| Compound | Symmetry | Method | Formation energy from the elements [eV/atom] |
|---|---|---|---|
| monoclinic Sr2PaNpO8 | P2/m | r2SCAN | -3.26 |